Computed values

| Formula | Symmetry | System | Theory | Remark | Result |
|---|---|---|---|---|---|
| Cu3O6Sr2Y | - | film, in (101) orientation,, about 11 Å thick (on the ordered crystal's own axes), with Zn for the outermost Cu | GGA-PBEsol | doubtful | work function Φ 3.42 eV |
| TiPSe | Immm | (001) surface, 12.0 Å film | r²SCAN+SOC | - | work function Φ 5.28 eV |
| tetragonal Pb3S2Se | #123 | substitutional Sb impurity at the Pb site (Sb_{Pb}) (next to 5 S and 1 Se), 1 in 12 | vdW-DF | doubtful: it includes the strain energy of another functional's geometry | substitution energy E_sub 1.53 eV |
| (100) orthorhombic La5NiTe2 surface | #55 | 8.1 Å film | r²SCAN | - | E_surf 0.66 J/m^2 |